{"formula": "Sc2InBN4", "sg": "Cm, #8", "case": "+0.75% biaxial strain parallel to (010)", "xc": "PBEsol", "lattice constant a [Å]": 11.48, "lattice constant b [Å]": 3.403, "lattice constant c [Å]": 5.780, "density [g/cm³]": 4.544, "mean distance to the nearest neighbour [Å]": 1.834, "shortest distance from Sc to its first shell of neighbours [Å]": 2.015}
{"formula": "TiZrN2I2", "sg": "Pmm2, #25", "xc": "PBE+D3(BJ)", "lattice constant a [Å]": 3.626, "lattice constant b [Å]": 4.010, "lattice constant c [Å]": 9.126, "density [g/cm³]": 5.269, "mean distance to the nearest neighbour [Å]": 2.335, "shortest distance from I to its first shell of neighbours [Å]": 2.827}